Computed values

When HfSnS2Se2 (C2/m) is calculated with mBEEF, the calculated widest gap in the density of states around EF is 1.112 eV and the calculated occupied-unoccupied gap is 1.112 eV. When the neutral aluminum self-interstitial in cubic PuAl₃ (32-atom cell) is calculated with DFT-PBEsol, the density of electronic states g(E) within roughly 0.4 eV on either side of the Fermi level is 1.222 states/eV per atom, the total spin magnetic moment of the cell is 0.000 Bohr magnetons and the maximum local spin moment is 4.861 Bohr magnetons. When BaSrAg₄Sn₂S₄Se₄ (P2, No. 3) is calculated with PET-OMAD-S (machine-learned potential), the E_form is -0.72 eV/atom. When a neutral cesium-site vacancy (next to 6 H) in Cs₃H₂Br (P3̄m1, No. 164) (24-atom cell, from the pure elements) is calculated with MS0 (remark: doubtful: it includes the strain energy of another functional's geometry), the energy of formation is 3.29 eV. When titanium-site yttrium (13-fold site) in Ti₂Fe₃As₂ (R3m, No. 160) (25% Y) is calculated with DFT-r2SCAN (remark: doubtful: the moment doesn't fit the electron count, so bands are partly filled on this k-mesh), the total spin magnetic moment of the cell is 8.562 Bohr magnetons and the maximum local spin moment is 2.643 Bohr magnetons. We ran DFT-PBEsol on nickel-site tin in Ta₃NiS₆ (P6₃22, No. 182) (1 in 4) and found that its density of electronic states g(E) within roughly 0.4 eV on either side of the Fermi level is 0.449 states/eV per atom, its spin polarisation in the vicinity of the Fermi level is 0.85 %, its total spin magnetic moment of the cell is 3.931 Bohr magnetons and its maximum local spin moment is 0.693 Bohr magnetons. We ran DFT-PBEsol on Fe2MoMn (Immm) and found that its magnetic moment per atom is 1.24 μ_B/atom. When Si substituting for Cu in Cu2GeS3 (Imm2) (25% Si) is calculated with DFT-r2SCAN, the density of electronic states g(E) within roughly 0.4 eV on either side of the Fermi level is 0.338 states/eV per atom. We ran HISS on O substituting for C in Mo3Al2C (P4132) (1 in 4) and found that its density of electronic states g(E) within roughly 0.4 eV on either side of the Fermi level is 0.482 states/eV per atom. When a freestanding sheet of Sb₆Se₄Te₅ (C2/m, No. 12) (2 layers) is calculated with DFT (LDA), the EA is 4.73 eV. When GaBP₂ (Pmc2₁, No. 26) is calculated with r²SCAN+SOC, the calculated widest gap in the density of states around EF is 0.497 eV and the calculated occupied-unoccupied gap is 0.497 eV. When a (100) slab of Mg₆RhAg (I4/mmm, No. 139) (4.6 Å film) is calculated with DFT-HSE06, the calculated E_gap is 0.00 eV. We ran v2-sregTM on yttrium-site titanium (14-fold site) in Y₃CTe (Cmcm, No. 63) (1 in 18) and found that its density of electronic states g(E) within roughly 0.4 eV on either side of the Fermi level is 0.723 states/eV per atom. When Ti₂ZrMoC₄ (R3m, No. 160) is calculated with BLYP, the density of electronic states g(E) within roughly 0.4 eV on either side of the Fermi level is 0.305 states/eV per atom. We ran DFT-HSE06 on Ta2WMo5 (Fmmm) and found that its calculated E_gap is 0.00 eV. We ran PET-MAD-S 1.6 (machine-learned potential) on Y5ScIn2N2 (I4/mmm) and found that its K0 is 84 GPa. We ran HSE03 on a (101̄0) slab of Fe₇Co₂ (P3̄m1, No. 164) (13.7 Å film) and found that its work function is 4.18 eV. We ran DFT-HSE06 on LiCuAg₃Zn₄ (Imm2, No. 44) and found that its E_form is -0.09 eV/atom. When C substituting for B in Sc2NbB6 (P6/mmm) (16.7% C) is calculated with DFT-PBEsol (remark: doubtful: the average over energy may be far from the value at the Fermi level itself, and can even change the other way), the density of electronic states g(E) within roughly 0.4 eV on either side of the Fermi level is 0.130 states/eV per atom. We ran DFT-HSE06 on a thin (101̄0)-oriented layer of ScZr₂Zn₆ (about 13 Å thick ({11-20} on the underlying hexagonal axes)) and found that its calculated E_gap is 0.00 eV. When S substituting for Se (next to 2 Cd and 2 Zn) in Cd2Zn3Se2Te3 (Cm) (1 in 6) is calculated with DD-RSH-CAM, the calculated widest gap in the density of states around EF is 1.973 eV and the calculated occupied-unoccupied gap is 1.973 eV. When bismuth-site mercury in GeBi₂Te₄ (R3̄m, No. 166) (25% Hg) is calculated with r²SCAN+rVV10, the cell parameter a is 4.312 angstrom, the c lattice constant is 41.35 angstrom, the average of the 6 shortest interatomic distances from the doping site is 3.203 angstrom and the atomic volume change ΔΩ/Ω0 is -2.109 %. When Hf4Sb2AsP (P-3m1) is calculated with PET-OMAD-S (machine-learned potential), the E_form is -0.95 eV/atom. We ran DFT-r2SCAN on a (112̄0) slab of IrCu₃Al₆ (P3m1, No. 156) (8.3 Å film) and found that its mean nearest-neighbor separation is 2.453 angstrom, its extent of the slab's atomic coordinates along the surface normal is 6.349 angstrom and its minimum interatomic distance is 2.396 angstrom.